First-principles data

According to RPA@r²SCAN, CNNb3O (space group #44) has an energy of mixing from Nb3CN2 and Nb3CO2 in the Amm2 structure of -48.15 meV/atom.